First-principles data

Task: estimate the r²SCAN result for SrZn2Al4 [#65].
Answer: permittivity at 633 nm (ε1) -15 and permittivity at 633 nm (ε2) 29